DFT results

r2SCAN+rVV10 gives the reaction O-GaMe2* → O-Ga(CH2)* + CH4 (hydrogen transfer between ligands; following O-H* + GaMe3 → O-GaMe2* + CH4; the grafted Ga is bonded to one O and one OH of the surface) on hydroxylated (101) surface of α-cristobalite SiO$_{2}$, 4.9 OH nm⁻², all single silanols (1.63 nm² surface cell) a zero-point correction to the activation barrier of -0.19 eV.